First-principles data

formula & space group & case & theory & remark & result \\
\hline
CH₂F₂ on 2×1-reconstructed Si₀.₅Ge₀.₅(100) with both atoms of each dimer capped by one H & - & coverage 0.82 per nm², intact & ωB97M-V//r²SCAN+rVV10 & not checked against measurements; one random arrangement of the alloy & adsorption energy E_ads (negative = exothermic) -0.25 eV \\
ZrSiO₄ & I4₁/amd & hydrogen–hydrogen defect pair (Hᵢ–Hᵢ), in its lowest form at each charge & DFT-r2SCAN & the pair may not be bound; not checked against measurements & charge-state -2 relaxation volume, Fermi level pinned to the valence band edge 6.8 Å³; ΔV_rel (q = -2, E_F = E_C) -2.1 Å³; change in formation energy per unit tensile biaxial strain in the (001) plane for charge state -2 with the Fermi level at the valence band maximum -88 meV/%; strain sensitivity of the defect formation energy under [100] uniaxial tensile stress, signed minimum over orientations (q = -2, Fermi level at VBM) -71 meV/%; maximum strain derivative of the defect formation energy over orientations, uniaxial tension along [100], charge state -2, Fermi level at the VBM -14 meV/% \\
Mo(110)-(2×1) with 0.5 ML of O in threefold hollow sites & - & O atom (in C5MoO5; bonded to C, and to Mo of the surface; O-C 1.25 Å, O-surface Mo 2.17 Å) of reacted Mo(CO)6 (split into C5MoO5 (on Mo and O) and CO (on Mo)), coverage 0.89 per nm² & RPBE ΔSCF on r²SCAN+rVV10 geometries & its lab check passed, but had no case like this; other products may be lower & O 1s core-electron binding energy (CEBE) from E_F on a scale anchored to one measured line 530.93 eV \\
monoclinic HfO₂ & P2₁/c & fluorine–nitrogen defect pair (F_O–Nᵢ), in its lowest form at each charge & DFT-HSE06 & the pair may not be bound; not checked against measurements & charge-state +3 relaxation volume, Fermi level pinned to the valence band edge 6.7 Å³; ΔV_rel (q = +3, E_F = E_C) 6.9 Å³ \\
clean (100)-oriented TiN surface & - & reaction [C2H5O]* + Mo(PhEt)2 → [C2H5O]Mo(PhEt)* + PhEt (Mo(PhEt)2 = bis(ethylbenzene)molybdenum) at a full inhibitor layer of ethanol (bound by EtOH → C2H5O* + ½ H2; 6.7 per nm²), less one molecule per cell,, 1.78 nm² cell & r²SCAN+rVV10 & an unconfirmed saddle & reacting Mo···O separation at the transition state 3.03 Å; reacting Mo-C distance at the transition state, shortest of 6 3.21 Å; reacting molybdenum–carbon distance at the transition state, longest of 6 5.68 Å \\
cleavage of the Ga–N bond by HBr in water for the GaCl₂(H₂O)-NH₂ cluster model of GaN & - & 3 further explicit waters, etchant at 1 mol/L, its parts already together, a path on which the metal first binds the new group & ωB97M-V/C-PCM//B3LYP-D4 & this method missed its lab check; the metal has fewer neighbors than in many solids, so may react far more easily than its film; the metal may hold too few waters; ωB97M-V's barriers on metals are below measured ones & largest free energy barrier at 25 °C measured from the reactants or any preceding minimum 51.7 kJ mol⁻¹; log10 of the per-bond transition state theory rate in s⁻¹ at 25 °C with 1 M preformed etchant complex 3.7 \\
Ni2Al3 & P-3m1 & randomly placed Al vacancies, 6.0 per 100 lattice sites, or 10% of the Al sites & LDA on PBEsol geometries & - & N(E_F) 0.37 states/(eV atom) \\
Au & Fm-3m & Os on Au's site at the intrinsic stacking fault on (111) & DFT-r2SCAN & not checked against measurements & ΔE_seg (site adjacent to the fault plane, nearest position, negative = segregation favored) 0.117 eV; segregation energy at the lowest-energy site near the fault (negative = bound) 0.010 eV \\